First-principles data

Formula; Symmetry; Method; Remark; Result
monoclinic MoZr2Ba3O9; C2/m, no. 12; r2SCAN+U; -; C46 22.4 GPa
orthorhombic ThAs2; Pnma, no. 62; r2SCAN meta-GGA; -; "C44 48.7 GPa; C55 60.7 GPa; C66 80.5 GPa"
tetragonal NbTiC2; P4/mmm, no. 123; r2SCAN meta-GGA; -; "C11 568 GPa; C12 172 GPa; C13 127 GPa; C33 628 GPa; C44 196 GPa; C66 241 GPa"
(H6IO6)(HSO4); P-1; r2SCAN+rVV10; -; "C11 40.8 GPa; C12 9.0 GPa; C13 8.8 GPa; C22 21.8 GPa; C23 14.4 GPa; C33 21.9 GPa"
orthorhombic Os3MgB4; Cmcm, no. 63; r2SCAN meta-GGA; -; "C44 120 GPa; C55 149 GPa; C66 201 GPa"
triclinic FeVP2O8F2; P-1, no. 2; r2SCAN+U; -; "C45 29.1 GPa; C46 25.3 GPa; C56 17.4 GPa"
orthorhombic AlAuAg4; Cmmm, no. 65; r2SCAN meta-GGA; -; "C11 137 GPa; C12 95.4 GPa; C13 118 GPa; C22 141 GPa; C23 99.4 GPa; C33 139 GPa"
rhombohedral Ga4PtPd3; R3, no. 146; r2SCAN meta-GGA; -; "C11 235 GPa; C12 116 GPa; C13 118 GPa; C33 244 GPa; C44 61.2 GPa; C14 2.0 GPa"
monoclinic C4H14Cl2NO8Sm; P21, no. 4; r2SCAN+rVV10; -; C46 -2.0 GPa
triclinic C14H32N2O8P2; P-1, no. 2; r2SCAN+rVV10; -; "C44 5.6 GPa; C55 5.6 GPa; C66 8.3 GPa; C14 -0.2 GPa; C15 0.9 GPa; C16 1.5 GPa"
cubic AuCu4Hf; F-43m, no. 216; r2SCAN meta-GGA; -; "C11 268 GPa; C12 126 GPa; C44 83.3 GPa"
orthorhombic TiNaCsO3; Cmcm, no. 63; r2SCAN meta-GGA; -; "C44 28.3 GPa; C55 9.7 GPa; C66 20.5 GPa"
hexagonal Nb4CaO11; P6322, no. 182; r2SCAN meta-GGA; elastically unstable; "C11 199 GPa; C12 204 GPa; C13 110 GPa; C33 360 GPa; C44 81.5 GPa"
cubic AlIrSc4; F-43m, no. 216; r2SCAN meta-GGA; -; "C11 148 GPa; C12 54.7 GPa; C44 28.0 GPa"
tetragonal PdRu2Sc3; P4/mmm, no. 123; r2SCAN meta-GGA; -; "C11 257 GPa; C12 83.0 GPa; C13 86.4 GPa; C33 239 GPa; C44 47.5 GPa; C66 51.4 GPa"
cubic Sb5Se8; F-43m, no. 216; r2SCAN+rVV10; -; "C11 37.3 GPa; C12 29.5 GPa; C44 4.2 GPa"